Calculations on Ca2TeF2 (P-3m1) with r²SCAN yield an average electron effective mass of 0.55 m₀.